Calculated properties

Crystal  Case  Method  Remark  Result
atomic Br adsorbed on bare Si(100), with buckled dimers (p(2×2))  coverage 0.85 per nm²  r2SCAN+rVV10  this method missed its lab check  adsorption energy (negative if bound) -3.55 eV; adsorption energy per half Br2 molecule consumed, free Br2 as reference -2.38 eV
SiH4 adsorbed on Si-terminated tetragonal MoSi2(112) precovered with 4.0 N(CH3)2 per nm²  1.24 nm² cell  r2SCAN+rVV10//rev-vdW-DF2  the same calculation in rev-vdW-DF2 missed its lab check on clean surfaces  adsorption energy E_ads (negative = bound) -0.25 eV; adsorption energy penalty vs. the clean surface (positive = weaker binding) -0.03 eV
(benzene)(1,3-cyclohexadiene)ruthenium adsorbed on amorphous SiO2 with 2.1 OSiMe3 and 2.1 OH per nm²  coverage 0.69 per nm², intact  ωB97M-V//r2SCAN+rVV10  not checked against measurements; one small patch, and a learned potential made the glass; the surface is metastable, as it has a lower form  adsorption energy (negative if bound) -0.91 eV
InMe3 adsorbed on amorphous Al2O3 with 7.2 OH per nm²  coverage 0.90 per nm², intact  rev-vdW-DF2//r2SCAN+rVV10  not checked against measurements; one small patch, and a learned potential made the glass; the surface is metastable, as it has a lower form; at best metastable, as a reacted form is lower in r2SCAN+rVV10; a bond of the surface opens  adsorption energy (negative if bound) -1.03 eV
Hf(NEtMe)4 adsorbed on bare Co(0001)  coverage 0.68 per nm², intact  r2SCAN+rVV10  this method missed its lab check  adsorption energy (negative if bound) -2.55 eV
CH3NH2 adsorbed on Ir(111)  -  optB88-vdW//rev-vdW-DF2  the same calculation in rev-vdW-DF2 missed its lab check  adsorption energy E_ads (negative = bound) -1.52 eV; formation energy referenced to gas-phase CH4, NH3 and H2 -0.49 eV
InMe3 adsorbed on bare InP(110)  coverage 0.68 per nm², intact  RPBE-D3//r2SCAN+rVV10  the same calculation in r2SCAN+rVV10 missed its lab check; partly dissociated, with a bond stretched by over 18%; at best metastable, as a reacted form is lower in r2SCAN+rVV10  adsorption energy (negative if bound) -1.10 eV
CH3CHCH2_ads on molybdenum (110)  -  r2SCAN+rVV10//rev-vdW-DF2  the same calculation in rev-vdW-DF2 missed its lab check  adsorption energy E_ads (negative = bound) -1.98 eV; formation energy relative to CH4(g) and H2(g) 1.19 eV